Simulation summary

According to MACE-MPA-0 (machine-learned potential), Ta5Rh (C2/m) has a formation energy of -0.20 eV/atom.
At the HSE06 level, Mg2Zn4SSe5 (Cm) shows a formation energy of -1.07 eV/atom.